When a two-dimensional crystal of WSeTe is calculated with PBEsol, the ionization potential (IP) is 4.85 eV.

We ran HSEsol on La3Si2F (P-4m2) (remark: doubtful: the step to a band edge, which was taken from another method's bands, may not hold here) and found that its calculated E_gap is 0.00 eV.

When Co3S4 (cobalt(II,III) sulfide) (Fd-3m) ((001) in-plane biaxial strain of +2.25%, no out-of-plane cell relaxation) is calculated with PBEsol, the lowest optical-branch frequency at the BZ center (negative for an imaginary mode) is 101.2 cm⁻¹.

We ran PBEsol on Nb (columbium) and found that its electronic density of states near the Fermi level (within about 0.2 eV) is 1.495 states/eV per atom and its average Fermi velocity is 5.671 10⁵ m/s.

We ran HSE06@PBE on cubic perovskite strontium zirconium trioxide and found that its calculated E_gap is 5.18 eV.

When CaTiMoO6 (P312) is calculated with r2SCAN, the unit-cell edge length a is 5.124 Å, the unit-cell parameter c is 5.000 Å, the density is 4.089 g/cm^3, the mean NN distance is 1.973 Å, the shortest Mo nearest-neighbour distance is 1.916 Å and the distance from molybdenum to the furthest atom in its first coordination sphere is 1.916 Å.

Experimentally, BaMnO3 (hexagonal, P63/mmc) has an ordered moment of 3 μB (for Mn, 1.8 K). When BaMnO3 (P63mc) is calculated with WC, the maximum site-projected spin moment is 2.695 μ_B.

When HgMgSeTe (P4/mmm) is calculated with PET-OMAD-S (machine-learned potential), the heat of formation is -0.53 eV/atom.